Simulation summary

thortveitite-type Sc2Ge2O7 (space group C2/m, no. 12), (110)-oriented surface, thickness t = 15.4 Å by r²SCAN => surface energy 1.00 J/m2
CaHSBr (space group P63mc, no. 186), (11-20)-oriented surface, thickness t = 6.5 Å by HSE => surface energy 0.32 J/m2
LuLaO2 (space group R-3m, no. 166), (11-20)-oriented surface, thickness t = 8.4 Å by WC (remark: doubtful: it includes the strain energy of another functional's geometry) => surface energy 1.71 J/m2
Mg4ZnIn5 (space group P4/mmm), (110) surface, 8.9 Å film by r²SCAN => surface energy 0.62 J/m2
AgSn4Se5 (space group I4/m, no. 87), (110)-oriented surface, thickness t = 13.0 Å by BEEF-vdW (remark: doubtful: it includes the strain energy of another functional's geometry) => surface energy 0.31 J/m2
Ca3Pt4Ga2 (space group C2/m, no. 12), (010)-oriented surface, thickness t = 6.4 Å by WC (remark: doubtful: it includes the strain energy of another functional's geometry) => surface energy 1.31 J/m2
TiSi2-type RuAl2, (100)-oriented surface, thickness t = 10.6 Å by HSE (remark: doubtful: it includes the strain energy of another functional's geometry) => surface energy 2.69 J/m2
Mg3SSe2 (space group Immm, no. 71), (100)-oriented surface, thickness t = 3.8 Å by r²SCAN => surface energy 0.62 J/m2
Rb4KF5 (space group I4/m, no. 87), (100)-oriented surface, thickness t = 8.8 Å by SevenNet-0 (machine-learned potential) => surface energy 0.23 J/m2
Ru2IrSi3 (space group P4/mmm), (101) surface, 5.6 Å film by PET-OMat-S (machine-learned potential) => surface energy 1.75 J/m2
PtCoGe (space group P3m1, no. 156), (11-20)-oriented surface, thickness t = 6.1 Å by GGA-PBEsol => surface energy 1.60 J/m2
Cs2NaTiBr6 (space group Fm-3m, no. 225), (110)-oriented surface, thickness t = 15.4 Å by DFT-LDA (remark: doubtful: it includes the strain energy of another functional's geometry) => surface energy 0.28 J/m2
CaCo2Si2 (space group I4/mmm, no. 139), (100)-oriented surface, thickness t = 9.6 Å by GGA-PBEsol => surface energy 2.04 J/m2
BaCu2Si (space group Pmmn, no. 59), (010)-oriented surface, thickness t = 13.1 Å by MACE-MPA-0 (machine-learned potential) => surface energy 0.83 J/m2
ZrMoGe (space group Pnma), (001) surface, 16.6 Å film by r²SCAN => surface energy 2.29 J/m2
Cd2OSe (space group Cmc21, no. 36), (110)-oriented surface, thickness t = 10.8 Å by r²SCAN (remark: doubtful: the cells may differ in a second way, such as a distortion that only some of them made, so their differences needn't come from the stated change) => surface energy 0.52 J/m2
Ti4Mo3 (space group Cm), (010) surface, 7.9 Å film by HSE (remark: doubtful: it includes the strain energy of another functional's geometry) => surface energy 2.50 J/m2
bialkali antimonide CsK2Sb, (110)-oriented surface, thickness t = 9.1 Å by MACE-MPA-0 (machine-learned potential) => surface energy 0.23 J/m2
RaWF6 (space group R-3m), (11-20) surface, 3.8 Å film by r²SCAN => surface energy 0.32 J/m2
SrCa2Te3 (space group Immm), (010) surface, 9.6 Å film by HSE => surface energy 0.30 J/m2
Zr2Ta2Rh (space group I4/mmm, no. 139), (110)-oriented surface, thickness t = 9.4 Å by vdW-DF-C09 (remark: doubtful: it includes the strain energy of another functional's geometry) => surface energy 2.47 J/m2
RbCaCO3F (space group P-6m2, no. 187), (11-20)-oriented surface, thickness t = 5.1 Å by HSE => surface energy 0.38 J/m2
Mg2YGa4 (space group C2/c, no. 15), (001)-oriented surface, thickness t = 8.7 Å by GAM (remark: doubtful: it includes the strain energy of another functional's geometry) => surface energy 1.07 J/m2
Sr3MgIn (space group Cmcm, no. 63), (001)-oriented surface, thickness t = 11.5 Å by GGA-PBEsol => surface energy 0.52 J/m2
CaScCu2Ge2 (space group P-3m1), (11-20) surface, 4.2 Å film by HSE (remark: doubtful: it includes the strain energy of another functional's geometry) => surface energy 1.26 J/m2
Ti2RuAu (space group P4/mmm), (110) surface, 4.3 Å film by GGA-PBEsol => surface energy 1.89 J/m2
ScPdAuZn (space group F-43m, no. 216), (110)-oriented surface, thickness t = 11.3 Å by r²SCAN => surface energy 1.23 J/m2
TeO3 (space group R-3c), (10-10) surface, 7.2 Å film by r2SCAN+D4 => surface energy 1.65 J/m2
ScZr2Au6 (space group C2/m), (010) surface, 15.3 Å film by PET-MAD-S 1.6 (machine-learned potential) => surface energy 1.15 J/m2
Sc3C (space group R-3m, no. 166), (11-20)-oriented surface, thickness t = 9.8 Å by r²SCAN => surface energy 1.56 J/m2
Ba4PdCuZn2 (space group P-6m2, no. 187), (11-20)-oriented surface, thickness t = 11.2 Å by HSE (remark: doubtful: it includes the strain energy of another functional's geometry) => surface energy 0.46 J/m2
PdAgO2 (space group C2/m, no. 12), (100)-oriented surface, thickness t = 5.7 Å by r²SCAN => surface energy 1.08 J/m2